First-principles data

AlHMe2 adsorbed on Si(100)-(2×1), with one OH and one H on each dimer, and every OH on the same side of the row, intact molecule, surface coverage 0.85 nm^-2; RPBE-D3//r²SCAN+rVV10 (remark: not checked against measurements; counts from the monomer, though the vapour can be largely dimers); adsorption energy (negative if bound): -1.17 eV
H2O2 adsorbed on the fluorinated α-Al2O3(0001) surface with a bridging F density of 15.3 nm⁻², intact molecule, surface coverage 0.73 nm^-2; r²SCAN+rVV10 (remark: not checked against measurements); adsorption energy (negative if bound): -0.23 eV
TiCl4 adsorbate on monoclinic HfO2(001) bearing 7.6 bridging F per nm² from fluorination, intact molecule, surface coverage 0.95 nm^-2; r²SCAN+rVV10 (remark: not checked against measurements; one of several forms of this termination; the surface is metastable, as it has a lower form); adsorption energy (negative if bound): -2.08 eV
AlCl3 on α-cristobalite SiO2 (101) with 4.9 Cl per square nanometre, intact molecule, surface coverage 0.61 nm^-2; rev-vdW-DF2//r²SCAN+rVV10 (remark: not checked against measurements; counts from the monomer, though the vapour can be largely dimers); adsorption energy (negative if bound): -0.50 eV
WF6 adsorbed on β-Si3N4(0001) with 6.0 OH and 6.0 NH per nm², coverage 0.67 per nm², intact; r²SCAN+rVV10 (remark: not checked against measurements; the surface is metastable, as it has a lower form; a bond of the surface opens); adsorption energy (negative if bound): -0.71 eV
MoOI on Mo(110) with 6.2 preadsorbed O atoms per nm², surface cell area 1.12 nm²; RPBE//rev-vdW-DF2 (remark: the same calculation in rev-vdW-DF2 missed its lab check on clean surfaces; the layer rearranges into a higher form than its reference, and a lower one may exist); adsorption energy E_ads (negative = bound): -3.74 eV; adsorption energy relative to that on the clean surface (positive = destabilized): 1.18 eV
atomic oxygen on the ruthenium (0001) surface with all fcc hollow sites occupied by hydrogen, coverage of 0.99 nm⁻²; vdW-DF2 (remark: not checked against measurements; at best metastable, as a reacted form is lower in r2SCAN+rVV10; a bond of the surface opens); adsorption energy (negative if bound): -3.77 eV; adsorption energy with respect to 1/2 O2(g): -1.07 eV
acetylacetone (enol) adsorbed on fluorinated bixbyite In2O3(111), with 3.4 bridging F per nm², coverage 0.56 per nm², intact; rev-vdW-DF2//r²SCAN+rVV10 (remark: not checked against measurements; at best metastable, as a reacted form is lower in r2SCAN+rVV10; a bond of the surface opens); adsorption energy (negative if bound): -1.41 eV